First-principles data

Compound, Symmetry, Case, Functional, Remark, Result
monoclinic ZrO2, -, "C_O, on the O site with 4 Zr neighbours at a mean 2.21 Å, net spin 0 μB at charge 0 and 1 μB at charge -1, in a metastable form at charge 0", DD-r2SCAN, one charge is never the lowest (negative U), mass-weighted displacement ΔQ between the charge states (0/-1) 5.91 amu^½ Å; largest displacement of an atom between the charge states (0/-1) 0.93 Å
the reaction Ir(EtCp)(chd)* → Ir(EtCp)* + chd* on Ir(111) precovered with 5.6 NH per nm², -, "1.61 nm² cell, chd: 1,3-cyclohexadiene", harmonic transition-state theory on rev-vdW-DF2, "this method missed its lab check on clean surfaces' barriers; the layer rearranges into a lower form than its reference; the surface itself rearranges; counts from the reactant's rearranged layer; the top may be too high, as its layer is in a higher form than the reactant's; the search may have missed a lower arrangement of the layer; DFT didn't follow the whole path; may be too fast, as any rise to the separated fragments isn't counted", log10 of the forward rate constant in s⁻¹ (200 °C) -10.7; log10 of the forward rate constant in s⁻¹ (300 °C) -6.5; log10 of the forward rate constant in s⁻¹ (400 °C) -3.5
bare (100) surface of TiN, -, "ordered monolayer of the amine C4H11N (R-NH2 → RNH2*, R = butyl), 3.2 molecules per nm², 2 per cell", optB88-vdW on rev-vdW-DF2 geometries, not checked against measurements, "reaction energy per molecule (from the uncoated surface and the gas, negative if favourable) -1.37 eV"
orthorhombic HfO2, #29, "Ti_Hf, charge +2, spin 1, about C1 symmetry, nucleus: Hf with 7 O at 2.09 to 2.21 Å, 2.17 Å from the atom with the most spin", DD-PBE0 on HSE06 geometries, "hardly checked against measurements for such a metal; a lower, rearranged state exists; the electron may be partly the host's own; the isotropic part lacks core polarization", isotropic ¹⁷⁷Hf hyperfine coupling a -9.50 MHz; axial ¹⁷⁷Hf hyperfine coupling b (A∥ = a + 2b) -0.38 MHz
a-InGaZnO4 (cooling rate 3 K/ps), -, "Ga atom (bonded to 5 O; 3.72 Å from the defect) at interstitial H (charge -1; as a hydroxyl; nearest metals Zn at 2.5 Å, In at 2.6 Å, In at 2.7 Å, In at 2.7 Å and In at 2.7 Å)", r²SCAN, "not checked against measurements; a learned potential made the glass; metals trap two of the electrons, and in HSE06 such forms are almost never as stable as charge +1; includes a lasting rearrangement of the glass; without the cell's charged background, about 0.2 eV higher per unit of positive charge; with the core hole its sign may differ", initial-state Ga 1s binding-energy shift (relative to its element's mean in the defect-free film) 0.07 eV; initial-state Ga 1s binding-energy shift (relative to the same atom without the defect) 0.06 eV
rhombohedral BaTiO3, #160, Co_i, HSE06, a lower state may be missing; less sure for a partly filled d or f shell; the host's gap is unsure; this method missed its lab check, transition level above valence band (+3/+2) 1.84 eV; transition level below conduction band (+3/+2) 2.32 eV; transition level above valence band (+2/+1) 3.14 eV; transition level below conduction band (+2/+1) 1.02 eV
wurtzite GaN, #186, "(Mg_Ga + Zn_Ga) complex, charge -1, spin 1/2, about C1 symmetry, nucleus: Zn with 4 N at 1.99 to 2.06 Å, part of the defect, 2.06 Å from the atom with the most spin", DD-PBE0 on HSE06 geometries, -, quadrupole coupling eQVzz/h of ⁶⁷Zn 27.4 MHz; net spin on the atom (in its Voronoi cell) 0.044 electrons
"In-Ga-Zn oxide (amorphous, 10:1:1 metal atomic ratio)", -, "O atom (of a hydroxyl; neighbours In at 2.12 Å (which has 5 O), Zn at 2.17 Å (4 O), In at 2.35 Å (6 O); H at 0.987 Å; 0.99 Å from the defect) at interstitial H (charge -1; as a hydroxyl; nearest metals In at 2.3 Å, Zn at 2.4 Å, In at 2.5 Å, In at 2.7 Å and In at 2.9 Å)", r2SCAN ΔSCF, "a learned potential made the glass; it may ionize in a larger cell; metals trap two of the electrons, and in HSE06 such forms are almost never as stable as charge +1; includes a lasting rearrangement of the glass; without the cell's charged background, about 0.2 eV higher per unit of positive charge", core-level O 1s binding-energy shift (relative to its element's mean in the defect-free film) 1.46 eV
single H trapped at an O vacancy in amorphous In–Y–O with an In:Y cation ratio of 5:1, -, "Fermi level at the conduction band minimum, against ½O2 and ½H2", HSE06 (relaxed in HSE06), a learned potential made the glass; not checked against measurements, standard deviation over sites of the formation energy (charge +1) 0.21 eV
pair of neutral Lu and Hg atoms in vacuum, -, "lowest electronic state found, head-on collision, by centre-of-mass energy", scalar-relativistic r2SCAN, not checked against measurements, distance of closest approach (at 1 eV) 2.326 Å; distance of closest approach (at 3 eV) 2.119 Å; distance of closest approach (at 10 eV) 1.831 Å; distance of closest approach (at 30 eV) 1.546 Å; distance of closest approach (at 100 eV) 1.250 Å; distance of closest approach (at 300 eV) 1.005 Å
Al vacancy near the interface of Si3N4 on the polar faces of Al0.25Ga0.75N, -, "5.8 Å into the Al0.25Ga0.75N from interface 1, the metal face, (0001), of Al0.25Ga0.75N against Si3N4, at a site bonded to 4 N", HSE06, one site in one model; the defect moves or rebonds away from this site; this method missed its lab check, transition level above valence band of Al0.25Ga0.75N (+4/+3) 0.10 eV; transition level below conduction band of Al0.25Ga0.75N (+4/+3) 3.62 eV; transition level above valence band of amorphous Si3N4 (+4/+3) -0.72 eV; transition level below conduction band of amorphous Si3N4 (+4/+3) 5.17 eV; transition level above valence band of Al0.25Ga0.75N (+3/0) 0.98 eV; transition level below conduction band of Al0.25Ga0.75N (+3/0) 2.74 eV
CHC_ad on the NiSi(111) facet terminated by both Ni and Si and already bearing O adatoms at an areal density of 13.0 nm⁻², -, 1.16 nm² cell, rev-vdW-DF2, the surface itself rearranges; the layer rearranges into a lower form than its reference; the layer has a lower arrangement that the search missed; may include a further rebuilding of the surface, net Bader charge on the adsorbate -2.27 e; work function change on adsorption -0.05 eV; highest harmonic wavenumber of the adsorbate 2826 cm-1
sinoite (Si2N2O), -, "(N_O + O_N) complex, in its lowest form at each charge", HSE06, not checked against measurements, transition level above valence band (0/-2) 5.00 eV; pressure coefficient of the transition level's height above the valence band (0/-2) 5 meV/GPa; pressure coefficient of the transition level's depth below the conduction band (0/-2) 53 meV/GPa
α-AlF3(01-12) at its sixfold site, -, "reaction Al* + 3 F* + 2 Al(CH3)3(g) → Al vacancy + 3 AlF(CH3)2(g) at a top Al atom (originally bonded to 6 F), 1.92 nm² cell", rev-vdW-DF2//r2SCAN+rVV10, r2SCAN+rVV10 missed its lab check on which materials etch, overall reaction energy per atom removed 4.24 eV
the aqueous cleavage of the Si-P bond of Si(OH)3-PH2 (a cluster model of phosphorus-doped silicon) by OH⁻, -, "3 further explicit waters, etchant at 1 mol/L, associative path", DLPNO-CCSD(T)/CBS//B3LYP-D4 plus ωB97M-V/SMD solvation, this method missed its lab check, "Gibbs energy barrier at 25 °C (largest rise from the reactants or any minimum reached first) 57.3 kJ/mol; log10 of the Eyring rate per bond in s⁻¹ (25 °C, 1 mol/L of etchant) 2.8"
otherwise H-covered diamond(111), -, "reaction H(g) + CH3* → CH4(g) (abstraction by a radical) at a surface C atom, a neighbouring C bears H, 0.88 nm² cell", ωB97M-V//r2SCAN+rVV10 with a CCSD(T) cluster correction, r2SCAN+rVV10 missed its lab check on barriers, activation barrier (from the adsorbed state) 1.35 eV; transition-state energy (relative to the separated reactants) 1.33 eV; reverse barrier (from the adsorbed products) 2.42 eV